At the a collision-limit estimate on r²SCAN-D4//PBE0-D3(BJ) level, the gas-phase reaction GeMe3(acac) → GeMe3 + acac (acac: acetylacetonato) (remark: not checked against measurements) shows a log10 of an upper bound on the high-pressure rate constant in s⁻¹ at 200 °C of -14.0, a log10 of an upper bound on the high-pressure rate constant in s⁻¹ at 300 °C of -8.0 and a log10 of an upper bound on the high-pressure rate constant in s⁻¹ at 400 °C of -3.9.